DFT results

Ta<sub>2</sub>GeSi<sub>3</sub> [C2]
functional: PBE
volume per atom: 15.2 A^3/atom